First-principles data

PBEsol ΔSCF on r²SCAN+rVV10 geometries run on β-Si3N4(0001) with 6.0 NH2 and 6.0 NH per nm², N atom (in ClH3NSi; bonded to 2 H and Si; accepting an H bond from N) of the adsorbed product of the step N-SiHCl2* + NH3 → N-SiHCl(NH2)* + HCl (earlier: SiHCl3 binds at N-H and loses Cl as HCl), coverage 0.67 per nm² (remark: not checked against measurements; the product may have lower forms) finished: ΔBE(N 1s) vs. gas-phase NH3 (reference N bonded to 3 H) = -2.14 eV
r²SCAN+rVV10 run on hydroxylated α-Al2O3(0001) (15.3 bridging OH per nm²) with adsorbed BrF3, coverage 0.73 per nm², intact finished: deformation energy of the substrate = 0.40 eV, adsorbate preparation energy = 0.19 eV, interaction energy of adsorbate and substrate frozen in their adsorbed geometries = -2.12 eV, change in nonlocal dispersion energy on adsorption = -0.25 eV, ΔZPE of adsorption = 0.02 eV, maximum adsorbate vibrational wavenumber (harmonic approximation) = 573 cm^-1
r2SCAN meta-GGA run on wurtzite AlN with Cr on 16.7% of the cation sites, stress-free, one quasi-random Al40Cr8N48 cell, single domain (remark: not checked against measurements; the gap is narrow, which makes responses unsure) finished: stress-form piezoelectric constant (e33) = 1.59 C/m², stress-form piezoelectric constant (e31) = -0.48 C/m², stress-form piezoelectric constant (e15) = -0.15 C/m², effective piezoelectric stress coefficient e31,f of a clamped film = -1.20 C/m²
ωB97X-D3(BJ) run on gaseous SI2⁺, doublet, cation of: sulfur diiodide finished: q_Hirshfeld(S) = 0.24 e, partial charge per I atom (Hirshfeld) = 0.38 e, net Hirshfeld spin population at the S site = 0.49, Hirshfeld spin population per I atom = 0.26
transition-state theory on HSE06-D3(BJ)//r²SCAN+rVV10 run on a-TiO2 with a surface OH coverage of 4.1 per nm², reaction OH* + BuSH → SBu* + H2O (BuSH = butanethiol), 1.46 nm² cell, gas at 10 Pa (remark: not checked against measurements; one patch of a glass that a learned potential made) finished: E_a,des of the gaseous product at 250 °C (Arrhenius) = 0.64 eV, decadic logarithm of the rate constant for release of the gaseous product from the surface in s⁻¹ at 250 °C = 10.6
r2SCAN meta-GGA run on amorphous InGaZnO4 (cooled at 270 K/ps), In atom (with a share of the trapped electrons; neighbours O at 2.04, 2.14, 2.32 and 2.46 Å; nearest metal In at 2.84 Å; 3.39 Å from the defect) at interstitial H (charge -1; as a hydroxyl; nearest metals Ga at 2.3 Å, Ga at 2.3 Å, Zn at 2.4 Å, Zn at 2.5 Å and In at 3.2 Å) (remark: such values missed their lab check, which had only other elements; a learned potential made the glass; metals trap two of the electrons, and in HSE06 such forms are almost never as stable as charge +1; includes a lasting rearrangement of the glass) finished: indium-115 quadrupolar coupling C_Q = -330 MHz, EFG asymmetry parameter η = 0.82
B3LYP-D4/C-PCM run on first intermediate in the aqueous cleavage of the Ge-Ge bond of GeH(OH)2-GeH3 (a cluster model of germanium) by HF, 3 further explicit waters, etchant at 1 mol/L, associative path; at this point: adduct finished: length of the Ge–Ge bond to the leaving group = 2.434 Å, d(Ge–F) of the new bond = 1.994 Å, ∠(new ligand–central atom–leaving group) = 89 deg
RPBE run on asymmetric 46.8° grain boundary (1 -12 8)/(14 -3 2) (Σ19) in fcc Ir (remark: not checked against measurements) finished: excess energy of the grain boundary per unit area = 1.54 J/m²
r²SCAN + spin-orbit coupling run on Heusler Cu2HfAl (Fm-3m), r2SCAN structure finished: ballistic-limit conductance per cross-sectional area, current crossing the (001) plane = 0.589 ×10¹⁵ S/m², ballistic-limit conductance per cross-sectional area, current crossing the (110) plane = 0.629 ×10¹⁵ S/m², ballistic-limit conductance per cross-sectional area, current crossing the (111) plane = 0.673 ×10¹⁵ S/m²
ωB97M-V/SMD//B3LYP-D4 with 12 explicit outer waters plus a DLPNO-CCSD(T) correction found without them run on the aqueous equilibrium [Al(HO2)(H2O)5]²⁺ ⇌ [Al(HO2)(OH)(H2O)4]⁺ + H⁺, ligand, in any protonation state: peroxide (remark: the same calculation in ωB97M-V/SMD missed its lab check; the method's mean absolute error on like measurements is 1.9 log units) finished: pK_a at 25 °C = 6.4
harmonic transition-state theory on r²SCAN+rVV10//rev-vdW-DF2 run on conversion of the ring species cyclo[CH2CH2CH2CH2CH2CH2]* to cyclo[CH2CH2CH2CH2CH2CH]* with release of H* onto Ru(0001) (remark: the same calculation in rev-vdW-DF2 missed its lab check on barriers) finished: lg(k_fwd/s⁻¹) at 200 °C = 6.9, lg(k_fwd/s⁻¹) at 300 °C = 7.9, lg(k_fwd/s⁻¹) at 400 °C = 8.6, log10 of the reverse rate constant in s⁻¹ at 300 °C, per site at unit coverages = 5.5, common logarithm of the reaction probability per molecule striking the surface from the gas at 300 °C = -0.1
CCSD(T)//ωB97X-D3(BJ) run on dipolar dissociation (DD) channel e + SnHI2 → H⁻ + [SnI2]⁺ + e (gas phase, rearranged cation) (remark: not checked against measurements) finished: thermodynamic threshold (T = 0 K) = 9.22 eV
r²SCAN-D4//ωB97X-D3(BJ) run on gas-phase dissociative electron attachment e⁻ + SnMe(NH2) → SnMe + NH2⁻ (remark: not checked against measurements) finished: thermodynamic threshold (T = 0 K) = 2.59 eV
DFT (PBEsol) run on OH-terminated amorphous SiO2 (4.1 OH nm⁻²), band of the rock of CH3 bonded to C (mixed with the C-C stretch of CH2 bonded to C and Si; wag of CH2 bonded to C and Si; the higher in wavenumber of 2 such; one mode per cell) at the reacting site after the step O-H* + Si(nPr)Cl3 → O-Si(nPr)Cl2* + HCl, 1.5 nm² cell (remark: not checked against measurements; one small patch, and a learned potential made the glass; the product may have lower forms) finished: out-of-plane IR intensity per cell = 2.8 km/mol
RPBE//r²SCAN+rVV10 run on Ti(0001) with 5.1 Cl per nm² on its terrace, etch step *TiCl2 + *Cl → TiCl3(g) (the Ti is an adatom, and takes Cl from the terrace), 1.19 nm² cell (remark: not checked against measurements; a higher saddle may lie on the way; its electronic state is in doubt; r2SCAN+rVV10's magnetism here may be an artefact) finished: activation energy E_a = 0.29 eV
HSE06 hybrid DFT run on OH at the S site of a free-standing CdI2-type (1T) HfS2 monolayer finished: thermodynamically stable charge state with the Fermi level at mid-gap = 1 e, stable charge state, max. = 1 e, smallest stable q (signed) = -1 e